- Th2SnN2 [#139]: r2SCAN heat of formation -1.5 eV atom⁻¹